Simulation summary

MgCdZnHgSe4 [Pm], 2 + 2 superlattice | DFT (PBEsol) | effective mass of electrons 0.06 mₑ
BrCuINa [P3m1] | DFT (r2SCAN) | effective mass of electrons 0.25 mₑ
RbAlP [C2/m] | DFT (r2SCAN) | effective mass of electrons 0.48 mₑ
AgAuLa2O4 [P-1], superlattice period 1 + 1 | PBEsol+D3(BJ) | effective mass of electrons 0.62 mₑ
AsCdPSi [P-4], superlattice period 2 + 2 | hybrid DFT (HSE06) | effective mass of electrons 0.35 mₑ
AlKO2 [P63/mmc] | DFT (r2SCAN) | effective mass of electrons 0.50 mₑ
Mg3SSeTe2Zn [Pmm2], superlattice period 1 + 1 | r2SCAN+D4 | effective mass of electrons 0.23 mₑ
Ca2S3Se3Sn4 [P2/m], superlattice period 1 + 1 | DFT (r2SCAN) | effective mass of electrons 0.22 mₑ
AsMg2PSr [Cmme], superlattice period 2 + 2 | DFT (r2SCAN) | effective mass of electrons 0.29 mₑ
ordered Sn0.5Si0.5O2 [I-4m2] | SCAN+rVV10 | effective mass of electrons 0.32 mₑ
AuBi2CuSr4 [P4/nmm], superlattice period 2 + 2 | DFT (r2SCAN) | effective mass of electrons 0.15 mₑ
Al2NbO8V [Pmma], superlattice period 2 + 2 | BLYP (remark: doubtful) | effective mass of electrons 3.66 mₑ
AgGa3P2Se2 [P-4m2] | HLE16 | effective mass of electrons 0.16 mₑ
Ca2Cl6LiNa [R3], superlattice period 2 + 2 | DFT (r2SCAN) | effective mass of electrons 0.45 mₑ
Ge2O8TiZr [P2/c], superlattice period 2 + 2 | DFT (r2SCAN) | effective mass of electrons 4.82 mₑ
AgAl2BrS3 [Cm] | AM05 | effective mass of electrons 0.26 mₑ